Simulation summary

## KCdSbCl₆ [P312], -1% biaxial strain in the (0001) plane
optPBE-vdW results
remark: without LO-TO splitting
maximum zone-center phonon frequency (no LO-TO splitting): 242 cm⁻¹

## PtCoSi [P4/nmm]
HSE06 results
remark: without LO-TO splitting
maximum zone-center phonon frequency (no LO-TO splitting): 457 cm⁻¹

## Ge₂Nb₂O₇ [C2/m]
r2SCAN results
remark: doubtful
⟨d_NN⟩: 1.930 Å
cell parameter a: 8.218 Å
b-axis length: 6.468 Å

## NiAl4Ga [P4/mmm], on the lattice of NiAl4Si
r2SCAN results
calculated band gap: 0.00 eV

## Na₃H₂At [I4/mmm], +1% biaxial strain in the (001) plane
HSE06 results
calculated band gap: 4.16 eV

## Ga₄As₂BiP [I-4], -0.8% biaxial strain in the (110) plane
HSE12s results
volume per atom: 23.9 A^3/atom

## Sb₄S₅ [P2₁], at 2 GPa
rVV10 results
calculated band gap: 0.91 eV

## YAuSe₂ [R-3m]
LDA results
volume per atom: 28.1 A^3/atom

## V₂PdCu [P4/mmm]
PBEsol results
direction-averaged ρλ: 7.505 10⁻¹⁶ Ω m²
ρ_0λ within the basal plane: 6.165 10⁻¹⁶ Ω m²
bulk resistivity × MFP, c direction: 13.27 10⁻¹⁶ Ω m²
Poisson's ratio (Hill): 0.312
polycrystalline longitudinal sound velocity: 6.082 km s⁻¹
speed of sound (shear waves, polycrystal): 3.181 km s⁻¹

## SrZn₂F₆ [C2/m], +2.4% biaxial strain in the (001) plane
vdW-DF-cx results
calculated direct gap E_g,dir: 4.996 eV

## Sc₄Al₃N₇ [R3m]
r2SCAN results
CBM effective mass: 0.41 mₑ

## K₂CdSiTe₄ [I-42m]
PET-MAD-S 1.6 (machine-learned potential) results
incompressibility: 20 GPa

## BaAuZn₂Sn [I4mm]
r²SCAN+SOC results
mean density of states in a window of roughly ±0.2 eV centred on E_F: 0.372 states/eV per atom

## In₃AlSbP₃ [Pmm2]
HSE06 results
formation energy from the elements: -0.34 eV per atom

## Sc₂TiN₃ [Immm], on the lattice of Sc2ZrN3
HSE06 results
lowest optical phonon frequency at Γ (imaginary shown as negative): 124.1 cm⁻¹

## Ba₃PtO₄ [I4/mmm]
BEEF-vdW results
volume per atom: 18.9 A^3/atom

## digallium pentatelluride (Ga₂Te₅) [I4/m], -2.4% biaxial strain in the (001) plane
PBEsol results
remark: without LO-TO splitting
maximum zone-center phonon frequency (no LO-TO splitting): 232 cm⁻¹

## cubic niobium monocarbide, +2.25% uniaxial strain along [111], other dimensions held
r2SCAN results
lowest optical phonon frequency at Γ (imaginary shown as negative): 482.4 cm⁻¹

## LiZrRhSn [F-43m]
PET-MAD-S 1.6 (machine-learned potential) results
polycrystalline shear modulus in the Voigt-Reuss-Hill approximation: 50.30 GPa
isotropic Young's modulus in the Voigt–Reuss–Hill (VRH) scheme: 132.3 GPa
elastic stiffness coefficient c11: 160.3 GPa
elastic stiffness coefficient c12: 98.63 GPa
elastic stiffness coefficient c44: 69.80 GPa
Poisson's ratio (Hill): 0.315

## ordered Mg₀.₇₅Zn₀.₂₅O [Pmmm], at 12 GPa
r2SCAN results
average κ_L at room temperature: 33.83 W m-1 K-1
mean κ_lat of the monoisotopic crystal at room temperature: 35.81 W m-1 K-1

## Zr₃TaC₄ [Cmmm]
PBEsol results
mean density of states in a window of roughly ±0.2 eV centred on E_F: 0.222 states/eV per atom

## CsRbLa₂O₄ [P-6m2], -1.5% biaxial strain in the (0001) plane
r2SCAN results
static k value: 17.4

## GdLiO₂ [R-3m]
r2SCAN results
lowest optical phonon frequency at Γ (imaginary shown as negative): 120.7 cm⁻¹

## Si5GeSn4 [I-4m2], at 4 GPa
HSE06 results
calculated direct gap E_g,dir: 0.757 eV